Calculated properties

Formula & System & Method & Remark & ¹⁷O C_Q [MHz] & Quadrupole asymmetry parameter η \\
\hline
amorphous phase of InGaZnO$_4$ (270 K/ps quench) & O atom (bonded to 2 Ga and 1 Zn; 3.70 Å from the defect) at interstitial H (charge -1; as H on metal; nearest metals Zn at 1.7 Å, In at 2.0 Å, Zn at 2.1 Å, Ga at 2.7 Å and Ga at 3.4 Å) & r2SCAN & such values missed their lab check; a learned potential made the glass; usually not the lowest form at this charge & 6.16 & 0.33 \\